Crystal	Space group	Method	Remark	Result
Ni4Au3	I4/mmm	PET-OMat-S (machine-learned potential)	-	bulk modulus 162 GPa
C8H8O2Te2	P-1	TM	doubtful: it includes the strain energy of another functional's geometry	ΔEf -0.1 eV/atom